HSE06 predicts that HfZr2Pt4As4 (No. 121) has a computed band gap Eg of 0.9 eV.